DFT results

With PBE0, we obtain for AlFe₆In₃Si₆ (space group No. 1) (remark: doubtful: it includes the strain energy of another functional's geometry) a mixing enthalpy with respect to P1̄ Fe₃Al₂Si₃ and P1̄ Fe₃In₂Si₃ of 2.417 meV atom⁻¹.